Computed values

At the GGA-PBE level, Al2Lu (space group No. 227) (using the YAl2 cell parameters) shows a near-Fermi-level density of states (DOS, window half-width ≈ 0.2 eV) of 0.596 states/eV per atom.

According to WC, ZrTi3Si4 (space group Pmm2) has a near-Fermi-level density of states (DOS, window half-width ≈ 0.2 eV) of 0.493 states/eV per atom.

At the GGA-PBEsol level, SnGe (space group Pmna) (+1% biaxial strain in the (001) plane, other dimensions held) shows a near-Fermi-level density of states (DOS, window half-width ≈ 0.2 eV) of 0.109 states/eV per atom, a strain energy of 1.746 meV atom⁻¹ and an average in-plane normal stress (+ tensile, − compressive) of 1.100 GPa.

At the GGA-PBEsol level, TaTiC (space group No. 156) shows a near-Fermi-level density of states (DOS, window half-width ≈ 0.2 eV) of 0.967 states/eV per atom and a mean carrier speed at the Fermi energy of 2.699 10⁵ m/s.

According to r2SCAN meta-GGA, Zr3WSi2Ge2 (space group No. 6) (using the WTi3Si2Ge2 cell parameters) has a near-Fermi-level density of states (DOS, window half-width ≈ 0.2 eV) of 0.518 states/eV per atom.

According to DFT-LDA, Ru3YSi2 (space group No. 191) (ε_biax = -1.5% in the (11-20) plane, all other strains zero) has a near-Fermi-level density of states (DOS, window half-width ≈ 0.2 eV) of 0.862 states/eV per atom, a strain energy of 10.54 meV atom⁻¹ and an average in-plane normal stress (+ tensile, − compressive) of -7.831 GPa.

According to r2SCAN meta-GGA, Lu2La2Si3 (space group No. 187) (at a pressure of 1.5 GPa) has a near-Fermi-level density of states (DOS, window half-width ≈ 0.2 eV) of 1.058 states/eV per atom.

According to rSCAN, VTiGe2Si2 (space group No. 22) has a near-Fermi-level density of states (DOS, window half-width ≈ 0.2 eV) of 0.339 states/eV per atom.

According to GGA-PBEsol, Si5C3Ge2 (space group I-4m2) (+3.6% uniaxial strain along [001], other dimensions held) has a near-Fermi-level density of states (DOS, window half-width ≈ 0.2 eV) of 0.242 states/eV per atom and an applied uniaxial stress (σ > 0 for tension) of 8.286 GPa.

At the GGA-PBE level, B1 TaC (ε_biax = -2.4% in the (001) plane) shows a near-Fermi-level density of states (DOS, window half-width ≈ 0.2 eV) of 0.308 states/eV per atom, a mean carrier speed at the Fermi energy of 9.707 10⁵ m/s and an average in-plane normal stress (+ tensile, − compressive) of -21.83 GPa.

According to LAK, AlNi (space group No. 187) (using the NiPt cell parameters) has a near-Fermi-level density of states (DOS, window half-width ≈ 0.2 eV) of 0.523 states/eV per atom, a mean carrier speed at the Fermi energy of 4.629 10⁵ m/s and a largest local spin magnetic moment μ_spin of 0.000 μB.

According to GGA-PBEsol, FePd3B4 (space group Pm) has a near-Fermi-level density of states (DOS, window half-width ≈ 0.2 eV) of 0.387 states/eV per atom, a spin polarisation near the Fermi level of -12.62 % and a largest local spin magnetic moment μ_spin of 1.040 μB.

According to GGA-PBEsol, CaSnO2S (space group P4/mmm) (remark: doubtful) has a near-Fermi-level density of states (DOS, window half-width ≈ 0.2 eV) of 0.045 states/eV per atom.

According to GGA-PBE, AlCuNi (space group No. 156) has a near-Fermi-level density of states (DOS, window half-width ≈ 0.2 eV) of 0.554 states/eV per atom and a mean carrier speed at the Fermi energy of 4.787 10⁵ m/s.

According to GGA-PBE, Pt2PAsSe6 (space group No. 8) has a near-Fermi-level density of states (DOS, window half-width ≈ 0.2 eV) of 0.571 states/eV per atom.

At the GGA-PBE level, HgCdSe2 (space group No. 123) shows a near-Fermi-level density of states (DOS, window half-width ≈ 0.2 eV) of 0.341 states/eV per atom and a mean carrier speed at the Fermi energy of 5.483 10⁵ m/s.

According to GGA-PBEsol, NiPt3SiGe3 (space group No. 6) has a near-Fermi-level density of states (DOS, window half-width ≈ 0.2 eV) of 0.292 states/eV per atom.

At the DFT-LDA level, Ge3SiC2 (space group No. 156) (at a pressure of 3 GPa) shows a near-Fermi-level density of states (DOS, window half-width ≈ 0.2 eV) of 0.312 states/eV per atom.

According to WC, Ti3Ni3Al2 (space group Pm) (+1% uniaxial strain along [001]) has a near-Fermi-level density of states (DOS, window half-width ≈ 0.2 eV) of 0.877 states/eV per atom.

According to PBEsol+U, MoTiSr2O6 (space group No. 87) has a near-Fermi-level density of states (DOS, window half-width ≈ 0.2 eV) of 0.246 states/eV per atom, a spin polarisation near the Fermi level of 92.87 % and a largest local spin magnetic moment μ_spin of 1.326 μB.

At the WC level, Ba2CrVS6 (space group P-3m1) (on the lattice of Ba2TiVS6) shows a near-Fermi-level density of states (DOS, window half-width ≈ 0.2 eV) of 0.368 states/eV per atom, a spin polarisation near the Fermi level of 54.25 % and a largest local spin magnetic moment μ_spin of 2.295 μB.

At the PBE+D3(BJ) level, Ag2Cl3 (space group R-3c) shows a near-Fermi-level density of states (DOS, window half-width ≈ 0.2 eV) of 0.987 states/eV per atom.

At the DFT-LDA level, NbScSe2Te2 (space group No. 187) shows a near-Fermi-level density of states (DOS, window half-width ≈ 0.2 eV) of 1.001 states/eV per atom.

At the r²SCAN+rVV10 level, ZnO (space group No. 129) (remark: doubtful) shows a near-Fermi-level density of states (DOS, window half-width ≈ 0.2 eV) of 0.024 states/eV per atom.

At the GGA-PBEsol level, a sheet of NbMoS3Se (-0.5% biaxial strain in its plane) shows a near-Fermi-level density of states (DOS, window half-width ≈ 0.2 eV) of 0.596 states/eV per atom, a strain energy of 0.853 meV atom⁻¹ and a mean in-plane stress (σ_xx + σ_yy)/2 (negative in compression) of -0.738 N/m.

At the rSCAN level, a two-dimensional crystal of NbSe2 (uniaxial ΔL/L_0 = -1.2% along the in-plane direction orthogonal to a shortest lattice vector) shows a near-Fermi-level density of states (DOS, window half-width ≈ 0.2 eV) of 0.848 states/eV per atom.

At the DFT-LDA level, MoTiTe4 (space group No. 187) (+2% [1-100] uniaxial strain, lateral dimensions fixed) shows a near-Fermi-level density of states (DOS, window half-width ≈ 0.2 eV) of 0.332 states/eV per atom.

At the r2SCAN meta-GGA level, RuCoNiSi6 (space group P3m1) (-2% uniaxial strain along [1-100]) shows a near-Fermi-level density of states (DOS, window half-width ≈ 0.2 eV) of 0.317 states/eV per atom.

According to GGA-PBE, MoZrN2 (space group No. 164) (ε_biax = +1.5% in the (0001) plane, all other strains zero) (remark: doubtful) has a near-Fermi-level density of states (DOS, window half-width ≈ 0.2 eV) of 0.370 states/eV per atom.

According to PBE+D3(BJ), La3Ge7 (space group No. 65) has a near-Fermi-level density of states (DOS, window half-width ≈ 0.2 eV) of 0.496 states/eV per atom.

According to r2SCAN meta-GGA, PtCo2Si6 (space group No. 71) (using the Co2NiSi6 cell parameters) has a near-Fermi-level density of states (DOS, window half-width ≈ 0.2 eV) of 0.209 states/eV per atom.

According to BLYP, a two-dimensional crystal of WNbTe4 (in-plane strain: +1.5%, biaxial) has a near-Fermi-level density of states (DOS, window half-width ≈ 0.2 eV) of 0.686 states/eV per atom.